formula	system	theory	remark	ground-state intrinsic atomic orbital (IAO) charge on the fluorine atom [e]
amorphous HfO2 on an amorphous InGa3Zn2O8 substrate	added F atom (bonded to 1 Zn at 2.12 Å and 1 Hf at 2.12 Å with an angle of 124°; at the interface) at an O vacancy with added 2 F (charge 0; 0.3 Å into the amorphous HfO2 from the interface) in a stack	HSE06	one small model of the interface	-0.57